Ti₂Si in I4/mcm, no. 140, (321) facet by r2SCAN meta-GGA → surface energy 2.52 J/m2
Al₂BaGeS₆ in P1, no. 1 by HSE06 hybrid DFT → E_form -1.27 eV per atom
Nb₂HgO₆ in C2/m, no. 12 by HSE06 hybrid DFT → computed band gap E_g 3.62 eV
Mn2FeCoP2 in Pmc21 by r²SCAN+DMFT at 600 K with a fixed double counting → percentage of magnetic-ion-derived states at the poorer edge of the DMFT gap E_g, reported as 0 if E_g is zero or set by a wide band 0.00 %
CrMgO₄ in Cmcm, no. 63, (011) facet, ISPIN = 1 by r2SCAN meta-GGA → ionization energy 7.84 eV
VTaSi in Fmmm, no. 69, ISPIN = 1 by r2SCAN meta-GGA → shear modulus G 111 GPa, E 282 GPa
Ag₄Mg₉La₁₁ in Cmmm, no. 65 by r2SCAN meta-GGA → computed band gap E_g 0.00 eV
W₅Li₇O₁₆ in P1, no. 1 by r²SCAN+U → E_form -2.20 eV per atom
CdNdCsTe₃ in Cmcm, no. 63 by r²SCAN+rVV10 → calculated density 5.56 g/cm³, energy above the convex hull of competing phases -22 meV per atom; vs expt.: density 5.596 g/cm³ (orthorhombic, calculated from X-ray cell)
Ga₃Au₆Sr₂ in R3̄c, no. 167 by r2SCAN meta-GGA → K_0 89 GPa
Ag2GaAlSe4 in I-4 by HSE06 hybrid DFT → volume per atom 24.9 Å³/atom
Mn₃Si₂Se₆ in P3̄1c, no. 163 by r2SCAN meta-GGA → shear modulus G 28 GPa, E 70 GPa